DFT results

- MnCr₂Se₄ (P1̄, triclinic), neutral interstitial selenium (Seᵢ), 28-atom cell: PBEsol largest atomic shift in the host crystal 2.700 Å
- La₂Pt₃AgSi₄ (P4̄m2, tetragonal), germanium-on-silicon substitution (GeSi) (site 1 of 3), 12.5% Ge: vdW-DF-cx density of states N(E) averaged over approximately E_F ± 0.4 eV 0.438 states/eV per atom
- Mg₂Cd₃STe₄(100) slab (Imm2, orthorhombic), 9.0 Å film: HSEsol theoretical E_g^dir 2.675 eV
- Sn₂Ge₅C (Pm, monoclinic): PET-OMat-S (machine-learned potential) Debye temperature from elastic constants 280.7 K